| Crystal | Symmetry | Case | Theory | Calculated band gap [eV] |
|---|---|---|---|---|
| intermetallic MgSc2Hf | No. 166 | (10-10) surface, 3.7 Å slab | HSE06 | 0.00 |
| intermetallic Sr3In4Al2 | No. 12 | - | r2SCAN | 0.00 |
| SrMgSi4 | P6/mmm | - | HSE06 | 0.00 |
| intermetallic V3W2Mo3 | No. 71 | (100) surface, 6.1 Å slab | AM05 | 0.00 |
| Pb3CdSeTe3 | Amm2 | (010) surface, 8.8 Å film | HSE06 | 1.52 |
| Zr2MoN3 | C2/m | (100) surface, 17.1 Å film | r2SCAN | 0.00 |
| intermetallic Au2Zn2In | No. 139 | (100) surface, 9.2 Å slab | r²SCAN+D3(BJ)+SOC | 0.00 |
| LaPtGeSi | No. 11 | (010) surface, 13.0 Å slab | HSE06 | 0.00 |